DFT results

| Crystal | Space group | Method | Quadrupole coupling size (As) [MHz] | Highest NQR line (As) [MHz] | Field gradient Vzz (Se) [×10²¹ V/m²] | Field gradient's asymmetry (Se) |
|---|---|---|---|---|---|---|
| In2AsSe | R-3m | r2SCAN | 7.30 | 3.65 | -0.93 | 0.00 |